{"formula": "YMoO3", "sg": "Pnma", "xc": "r2SCAN+U with independent particles and r2SCAN+U's gap, at 589 nm", "double refraction at 589 nm (if that is longer than the direct-gap wavelength)": 0.096, "real part of the refractive index at 589 nm (provided the direct gap exceeds the photon energy)": 2.31}
{"formula": "GePN3", "sg": "Cc", "xc": "r2SCAN with independent particles and HSE06's gap, at 589 nm", "double refraction at 589 nm (if that is longer than the direct-gap wavelength)": 0.104, "real part of the refractive index at 589 nm (provided the direct gap exceeds the photon energy)": 2.05}